Pd₆Bi (space group R3̄m) by r2SCAN meta-GGA → cell volume per atom 16.2 Å³ per atom
YMoSe₃ (space group Pnma) by r2SCAN+rVV10 → cell volume per atom 21.0 Å³ per atom
CuSc3O6 (space group P-1) by r2SCAN meta-GGA → cell volume per atom 11.4 Å³ per atom
InSnSiSb (space group P3) by r2SCAN+rVV10 → cell volume per atom 30.7 Å³ per atom
CaNiScO₄ (space group P2₁2₁2₁) by r2SCAN+U → cell volume per atom 11.3 Å³ per atom
CaTiO₂ (space group R3̄m) by r2SCAN+U → cell volume per atom 12.0 Å³ per atom
Pd₂Au₂MoTe₅ (space group P1̄) by r2SCAN+rVV10 → cell volume per atom 23.6 Å³ per atom
Sc₂Re (space group P3̄) by r2SCAN meta-GGA → cell volume per atom 20.4 Å³ per atom